DFT results

[LAK on r²SCAN geometries] InAs (F-43m) with Pb on 1.56% of the In sites (2.8×10²⁰ cm⁻³), periodic array of neutral dopants, at the undoped r2SCAN+rVV10 lattice, no spin-orbit coupling (remark: the same calculation in HSE06 missed its lab check; dopant states pin the Fermi level, so the carrier count is an estimate): BM shift (undoped host, RBA, same electron density n) = 0.596 eV, optical mass m_opt of the unperturbed host bands filled to the same electron concentration = 0.129 m₀, rigid-band unscreened plasma energy of the pristine host at equal electron density = 0.688 eV
[DFT (r2SCAN)] P-doped ZnSe (F-43m, 3.4×10²⁰ cm⁻³, 1.56% of Se sites substituted), neutral dopants arranged periodically, fixed undoped r2SCAN cell, without spin-orbit interaction (remark: the same calculation in HSE06 missed its lab check): increase in the optical gap ΔE_g,opt (undoped host, rigid bands, equal hole density) = 0.186 eV, rigid-band optical mass of the undoped host at the same hole density = 0.680 m₀, unscreened Drude plasma frequency of the pure host with equivalent rigid-band hole doping = 0.835 eV
[LAK on r²SCAN geometries] ZnO in the P63mc structure containing 5.9×10²⁰ tantalum impurities per cubic centimeter on 1.39% of the zinc lattice positions, without spin-orbit coupling, r2SCAN cell size and shape kept as before doping, periodically spaced neutral dopants, local point group 3m (remark: the same calculation in HSE06 missed its lab check; another form is close in energy, and other methods may prefer it): BM shift (undoped host, RBA, same electron density n) = 0.923 eV, optical mass m_opt of the unperturbed host bands filled to the same electron concentration = 0.398 m₀, rigid-band unscreened plasma energy of the pristine host at equal electron density = 1.43 eV
[DFT (r2SCAN)] AlN in the P63mc structure containing 6.7×10²⁰ oxygen impurities per cubic centimeter on 1.39% of the nitrogen lattice positions, neutral dopants arranged periodically, fixed undoped r2SCAN cell, without spin-orbit interaction (remark: the same calculation in HSE06 missed its lab check): BM shift (undoped host, RBA, same electron density n) = 0.816 eV, optical mass m_opt of the unperturbed host bands filled to the same electron concentration = 0.452 m₀, rigid-band unscreened plasma energy of the pristine host at equal electron density = 1.43 eV
[DFT (r2SCAN)] GaAlAs2 (P-4m2) with Si on 6.25% of the Ga sites (6.8×10²⁰ cm⁻³), ordered alloy, periodic array of neutral dopants, at the undoped r2SCAN lattice, no spin-orbit coupling (remark: the same calculation in HSE06 missed its lab check): BM shift (undoped host, RBA, same electron density n) = 0.374 eV, optical mass m_opt of the unperturbed host bands filled to the same electron concentration = 0.329 m₀, rigid-band unscreened plasma energy of the pristine host at equal electron density = 1.69 eV
[LAK on r²SCAN geometries] R3m-phase InGaZnO4 doped on the Zn site at Ta/(Ta + Zn) = 11.1 at.% (1.4×10²¹ Ta atoms/cm³), layered Ga/Zn ordering, periodically repeated neutral impurities of C_s symmetry, r2SCAN lattice of the pure host crystal, spin-orbit coupling not included (remark: the same calculation in HSE06 missed its lab check; another form is close in energy, and other methods may prefer it): BM shift (undoped host, RBA, same electron density n) = 1.854 eV, optical mass m_opt of the unperturbed host bands filled to the same electron concentration = 0.627 m₀, rigid-band unscreened plasma energy of the pristine host at equal electron density = 2.45 eV
[LAK on r²SCAN geometries] heavily Be-doped GaAlAs2 (P-4m2) with 6.25% substitution on the Al sublattice (6.8×10²⁰ cm⁻³), ordered alloy, periodic dopants in charge state q = 0, undoped lattice parameters from r2SCAN, w/o SOC (remark: the same calculation in HSE06 missed its lab check): blue shift of the absorption edge = 0.186 eV, optical m* for p-type carriers = 0.500 m₀, unscreened free-carrier plasma energy = 1.37 eV
[LAK on r²SCAN geometries] rutile-phase GeO2 (space group P42/mnm) with 2.08% of the Ge atoms replaced by Ta (7.5×10²⁰ cm⁻³), neutral dopants arranged periodically, fixed undoped r2SCAN cell, without spin-orbit interaction (remark: the same calculation in HSE06 missed its lab check; dopant states pin the Fermi level, so the carrier count is an estimate): BM shift (undoped host, RBA, same electron density n) = 0.143 eV, optical mass m_opt of the unperturbed host bands filled to the same electron concentration = 0.290 m₀, rigid-band unscreened plasma energy of the pristine host at equal electron density = 0.377 eV
[LAK on r²SCAN geometries] S-substituted GaSb (F-43m, Sb-site dopant fraction 6.25%, dopant concentration 1.1×10²¹ cm⁻³), periodically arranged neutral impurities, cell dimensions from r2SCAN+rVV10 for the undoped crystal, no spin-orbit interaction (remark: the same calculation in HSE06 missed its lab check; the sampled k-points may miss some valleys): shift of the absorption edge to higher energy in the dopant-free host with the same number of extra electrons in jellium = 0.605 eV, electron optical mass in the jellium-doped pure host at equal carrier density = 0.211 m₀, Drude plasma frequency of the pristine host with the same electron concentration and a uniform compensating background = 2.68 eV
[LAK on r²SCAN geometries] V-doped ZnO (P63mc, 2.78% of Zn sites substituted, 1.2×10²¹ cm⁻³), neutral dopants arranged periodically, fixed undoped r2SCAN cell, without spin-orbit interaction (remark: the same calculation in HSE06 missed its lab check): BM shift (undoped host, RBA, same electron density n) = 1.319 eV, optical mass m_opt of the unperturbed host bands filled to the same electron concentration = 0.469 m₀, rigid-band unscreened plasma energy of the pristine host at equal electron density = 1.86 eV
[HSE06 on r²SCAN geometries] Pmc21 MgZnO2 doped with 2.6×10^21 cm^-3 Si on Mg sites (12.5% substitution), ordered alloy, periodic dopants in charge state q = 0, undoped lattice parameters from r2SCAN, w/o SOC (remark: this method missed its lab check): BM shift (undoped host, RBA, same electron density n) = 2.271 eV, optical mass m_opt of the unperturbed host bands filled to the same electron concentration = 0.707 m₀, rigid-band unscreened plasma energy of the pristine host at equal electron density = 3.21 eV
[LAK on r²SCAN geometries] Ge-doped InSb (F-43m, 4.5×10²⁰ cm⁻³, 3.12% of Sb sites substituted), periodically arranged neutral impurities, cell dimensions from r2SCAN+rVV10 for the undoped crystal, no spin-orbit interaction (remark: the same calculation in HSE06 missed its lab check): blue shift of the absorption edge = 0.361 eV, optical m* for p-type carriers = 0.381 m₀, unscreened free-carrier plasma energy = 1.28 eV
[DFT (r2SCAN)] Li-doped CdTe (F-43m, 9.0×10²⁰ cm⁻³, 6.25% of Cd sites substituted), periodically arranged neutral impurities, cell dimensions from r2SCAN+rVV10 for the undoped crystal, no spin-orbit interaction (remark: the same calculation in HSE06 missed its lab check): blue shift of the absorption edge = 0.516 eV, optical m* for p-type carriers = 0.671 m₀, unscreened free-carrier plasma energy = 1.36 eV
[DFT (r2SCAN)] MgZnO2 (Pmc21) with Nb on 12.5% of the Mg sites (2.6×10²¹ cm⁻³), ordered alloy, periodic array of neutral dopants, at the undoped r2SCAN lattice, no spin-orbit coupling (remark: the same calculation in HSE06 missed its lab check): BM shift (undoped host, RBA, same electron density n) = 1.588 eV, optical mass m_opt of the unperturbed host bands filled to the same electron concentration = 0.601 m₀, rigid-band unscreened plasma energy of the pristine host at equal electron density = 2.46 eV